Crystal & Symmetry & Functional & Result \\
\hline
SnBaLi2Se4 & I-42m & r²SCAN+rVV10 shifted to the HSE06 gap & index of refraction at 589 nm for light polarized perpendicular to the c-axis 2.51; index of refraction for c-polarized light (589 nm) 2.45 \\
Np2H4S & R-3m & r²SCAN shifted to the HSE06 gap & index of refraction at 589 nm for light polarized perpendicular to the c-axis 3.35; index of refraction for c-polarized light (589 nm) 2.96 \\
Hf2ZnSrN4 & Cmcm & r²SCAN shifted to the HSE06 gap & refractive index at 589 nm for light polarized along a 3.13; refractive index nb at 589 nm 3.00; index of refraction for c-polarized light (589 nm) 2.76 \\
FeBr3 & R-3 & r²SCAN+U+rVV10 shifted to the HSE06 gap & index of refraction at 589 nm for light polarized perpendicular to the c-axis 2.84; index of refraction for c-polarized light (589 nm) 2.53 \\
TlLaBr & P-3m1 & r²SCAN+rVV10 shifted to the HSE06 gap & index of refraction at 589 nm for light polarized perpendicular to the c-axis 4.14; index of refraction for c-polarized light (589 nm) 3.61 \\
Ti3Y4O12 & P-1 & r²SCAN shifted to the HSE06 gap & index of refraction at 589 nm along a principal axis tilted 46° from b 2.03; index of refraction at 589 nm along a principal axis tilted 17° from a 2.12; principal index of refraction at λ = 589 nm with vibration direction 33° from c 2.13 \\
NbTiYO6 & P-31c & r²SCAN shifted to the HSE06 gap & index of refraction at 589 nm for light polarized perpendicular to the c-axis 2.25; index of refraction for c-polarized light (589 nm) 2.10 \\
C4H3AgN2O & P21/c & r²SCAN+rVV10 shifted to the HSE06 gap & refractive index nearly perpendicular to (100) at a wavelength of 589 nm 1.78; refractive index nb at 589 nm 2.00; principal index of refraction at λ = 589 nm with vibration direction 8° from c 2.22 \\
NaFe(SO4)F·2H2O & P21/m & r²SCAN+U shifted to the HSE06 gap & index of refraction at 589 nm along a principal axis tilted 36° from a 1.56; refractive index nb at 589 nm 1.57; principal index of refraction at λ = 589 nm with vibration direction 12° from c 1.57 \\
K2SiH2F4 & C2/m & r²SCAN shifted to the HSE06 gap & principal index of refraction at λ = 589 nm with vibration direction 19° from c 1.46; refractive index nb at 589 nm 1.46; index of refraction at 589 nm along a principal axis tilted 16° from a 1.48 \\
C2H9B3Cl2N4 & P-1 & r²SCAN+rVV10 shifted to the HSE06 gap & index of refraction at 589 nm along a principal axis tilted 45° from b 1.63; index of refraction at 589 nm along a principal axis tilted 43° from a 1.64; principal index of refraction at λ = 589 nm with vibration direction 19° from c 1.70 \\
GaVMo3S8 & R3m & r²SCAN shifted to the HSE06 gap & index of refraction at 589 nm for light polarized perpendicular to the c-axis 3.55; index of refraction for c-polarized light (589 nm) 3.68 \\
HgAgBaF6 & P1 & r²SCAN shifted to the HSE06 gap & index of refraction at 589 nm along a principal axis tilted 42° from b 1.54; principal index of refraction at λ = 589 nm with vibration direction 16° from c 1.66; index of refraction at 589 nm along a principal axis tilted 47° from a 1.70 \\
C11H11ClN2O3 & P-1 & r²SCAN+rVV10 shifted to the HSE06 gap & index of refraction at 589 nm along a principal axis tilted 29° from a 1.54; index of refraction at 589 nm along a principal axis tilted 35° from b 1.89; principal index of refraction at λ = 589 nm with vibration direction 47° from c 1.98 \\
Zn7V3O19SH3 & P63mc & r²SCAN shifted to the HSE06 gap & index of refraction at 589 nm for light polarized perpendicular to the c-axis 2.00; index of refraction for c-polarized light (589 nm) 1.98 \\
PaRbCs2S4 & P2/m & r²SCAN+rVV10 shifted to the HSE06 gap & index of refraction at 589 nm along a principal axis tilted 50° from a 2.06; refractive index nb at 589 nm 2.23; principal index of refraction at λ = 589 nm with vibration direction 32° from c 2.28 \\
AgLaCaS3 & Cmcm & r²SCAN shifted to the HSE06 gap & refractive index at 589 nm for light polarized along a 2.64; refractive index nb at 589 nm 2.59; index of refraction for c-polarized light (589 nm) 2.57 \\
ScLaNa2Te4 & P2/m & r²SCAN+rVV10 shifted to the HSE06 gap & refractive index n for 589 nm light polarised normal to (001) 2.89; refractive index nb at 589 nm 3.35; refractive index at 589 nm for light polarized along a 3.37 \\
Np2BrCl5 & Pm & r²SCAN+rVV10 shifted to the HSE06 gap & index of refraction at 589 nm along a principal axis tilted 3° from a 1.96; RI at 589 nm (close to the ab-plane normal) 1.97; refractive index nb at 589 nm 2.02 \\
PdN2O2 & R-3m & r²SCAN+rVV10 shifted to the HSE06 gap & index of refraction at 589 nm for light polarized perpendicular to the c-axis 2.61; index of refraction for c-polarized light (589 nm) 2.09 \\
C8H16N4S2 & P-1 & r²SCAN+rVV10 shifted to the HSE06 gap & principal index of refraction at λ = 589 nm with vibration direction 34° from c 1.66; index of refraction at 589 nm along a principal axis tilted 25° from b 1.79; index of refraction at 589 nm along a principal axis tilted 10° from a 1.99 \\
CsTlMnBr4 & P21/m & r²SCAN+U+rVV10 shifted to the HSE06 gap & refractive index nb at 589 nm 1.91; index of refraction at 589 nm along a principal axis tilted 36° from a 1.95; principal index of refraction at λ = 589 nm with vibration direction 12° from c 1.98 \\
ErDy2SmN4 & P2/m & r²SCAN shifted to the HSE06 gap & principal index of refraction at λ = 589 nm with vibration direction 31° from c 2.87; index of refraction at 589 nm along a principal axis tilted 11° from a 2.86; refractive index nb at 589 nm 2.87 \\
C6H9AsO6 & R3c & r²SCAN+rVV10 shifted to the HSE06 gap & index of refraction at 589 nm for light polarized perpendicular to the c-axis 1.66; index of refraction for c-polarized light (589 nm) 1.59 \\